Simulation summary

TiO(IO₃)₂ in Cmc2₁ / r2SCAN+rVV10 / atomic volume 14.7 Å³/atom
β-YF3-type gadolinium fluoride / DFT-r2SCAN / atomic volume 12.6 Å³/atom